Computed values

DFT-r2SCAN run on Cu9Ga2Ge (space group P4/mmm) finished: imaginary dielectric function ε2 (interband only) at 0.5 eV = 51, imaginary dielectric function ε2 (interband only) at 0.75 eV = 42, imaginary dielectric function ε2 (interband only) at 1 eV = 19, imaginary dielectric function ε2 (interband only) at 1.25 eV = 13, imaginary dielectric function ε2 (interband only) at 1.5 eV = 15, imaginary dielectric function ε2 (interband only) at 2 eV = 9.3
DFT-r2SCAN run on La2AgIn7 (space group P4mm) finished: imaginary dielectric function ε2 (interband only) at 0.5 eV = 85, imaginary dielectric function ε2 (interband only) at 0.75 eV = 62, imaginary dielectric function ε2 (interband only) at 1 eV = 52, imaginary dielectric function ε2 (interband only) at 1.25 eV = 37, imaginary dielectric function ε2 (interband only) at 1.5 eV = 33, imaginary dielectric function ε2 (interband only) at 2 eV = 28
DFT-r2SCAN run on Ba2PdO2F2 (space group I4/mmm) finished: imaginary dielectric function ε2 (interband only) at 3 eV = 2.0, imaginary dielectric function ε2 (interband only) at 5 eV = 1.6
DFT-r2SCAN run on Sr2RhAu (space group P2_1/m) finished: imaginary dielectric function ε2 (interband only) at 0.5 eV = 32, imaginary dielectric function ε2 (interband only) at 0.75 eV = 29, imaginary dielectric function ε2 (interband only) at 1 eV = 30, imaginary dielectric function ε2 (interband only) at 1.25 eV = 22, imaginary dielectric function ε2 (interband only) at 1.5 eV = 19, imaginary dielectric function ε2 (interband only) at 2 eV = 15